{"compound": "Sn2Sb3As3", "space_group": "Fmm2", "method": "DFT-HSE06", "electronic DOS in a window of about ±0.4 eV centered on the Fermi energy [states/eV per atom]": 0.341, "highest zone-center phonon frequency of the computed cell [cm^-1]": 188.1}
{"compound": "Pb2CaBiBr2Cl", "space_group": "No. 123", "method": "OFR2", "volume per atom [A^3/atom]": 33.9}
{"compound": "ordered Mg0.5Hg1.5La", "space_group": "No. 123", "method": "DFT-r2SCAN", "volume per atom [A^3/atom]": 26.1}
{"compound": "Al3BP3Sb", "space_group": "No. 156", "method": "DFT-HSE06", "remark": "without LO-TO splitting", "top zone-centre optical mode [cm^-1]": 570}